Computed values

At the MACE-MPA-0 (machine-learned potential) level, LiSrZnF6 (space group P312) shows a volume per atom of 14 Å^3/atom.

According to SevenNet-0 (machine-learned potential), TaAgPtPd (space group I-4m2) has a volume per atom of 16 Å^3/atom.

According to SevenNet-0 (machine-learned potential), CaZn2AlSi (space group I-4m2) has a volume per atom of 19 Å^3/atom.

At the DFT (PBEsol) level, orthorhombic VCu5 (space group Cmmm) (remark: not the ground state) shows a volume per atom of 12 Å^3/atom.

According to PET-OMat-S (machine-learned potential), tetragonal ordered Hf0.5Zr1.5Pd (space group P4mm) has a volume per atom of 20 Å^3/atom.

At the DFT (PBEsol) level, monoclinic Ba2N2Cl (space group C2/c) shows a volume per atom of 23 Å^3/atom.

At the PET-MAD-S 1.6 (machine-learned potential) level, tetragonal CsRbGeCl4 (space group I4mm) shows a volume per atom of 33 Å^3/atom.

At the SevenNet-l3i5 (machine-learned potential) level, hexagonal Ag3Zn (space group P63/mmc) shows a volume per atom of 17 Å^3/atom.

At the DFT (r2SCAN) level, tetragonal Ti4ZrN4 (space group I4/m) shows a volume per atom of 11 Å^3/atom.

At the OFR2 level, ZrVGe (space group P4/nmm) shows a volume per atom of 17 Å^3/atom.

According to hybrid DFT (HSE06), tetragonal InY2Ag (space group P4/mmm) has a volume per atom of 25 Å^3/atom.

According to DFT (r2SCAN), trigonal Rb2LiIrI6 (space group P-3m1) (under 1 GPa pressure) has a volume per atom of 36 Å^3/atom.